Calculated properties

We ran HSE06 on r2SCAN geometries on an O atom (bonded to 3 Ga; 2.21 Å from the defect) at an O vacancy (charge +2; the missing O was bonded to 4 Ga; nearest metals Ga at 2.0 Å, Ga at 2.1 Å, Ga at 2.3 Å, Ga at 2.4 Å and Ga at 3.6 Å) in amorphous Ga-Zn-O with Ga:Zn = 5:1 (remark: such values missed their lab check; a learned potential made the glass) and found that its quadrupole coupling C_Q of ¹⁷O is 6.74 MHz.

We ran HSE06 on r2SCAN geometries on an O atom (bonded to 3 Ga; 2.96 Å from the defect) at an O vacancy holding one H (charge -1; as H on metal; the missing O was bonded to 1 In and 2 Ga; nearest metals Ga at 1.7 Å, In at 1.9 Å, Ga at 2.1 Å, Ga at 3.1 Å and Ga at 3.6 Å) in amorphous In-Ga-O with In:Ga = 1:5 (remark: such values missed their lab check; a learned potential made the glass; metals trap two of the electrons, and in HSE06 such forms are almost never as stable as charge +1) and found that its quadrupole coupling C_Q of ¹⁷O is 5.08 MHz.

When an O atom (bonded to 3 Ga; 3.40 Å from the defect) at an O vacancy (charge +2; the missing O was bonded to 3 Ga; nearest metals Ga at 1.8 Å, Ga at 2.2 Å, Ga at 2.5 Å, Zn at 2.9 Å and Zn at 3.8 Å) in amorphous Ga-Zn-O with Ga:Zn = 1:1 is calculated with LAK on r2SCAN geometries (remark: such values missed their lab check; a learned potential made the glass; includes a lasting rearrangement of the glass), the quadrupole coupling C_Q of ¹⁷O is 5.11 MHz.

We ran LAK on r2SCAN geometries on an O atom (bonded to 1 Ga and 2 Zn at 1.83 to 1.95 Å) in amorphous Ga-Zn oxide (Ga:Zn = 2:1) (defect-free, quenched sample 6) (remark: such values missed their lab check; a learned potential made the glass) and found that its quadrupole coupling C_Q of ¹⁷O is 3.69 MHz.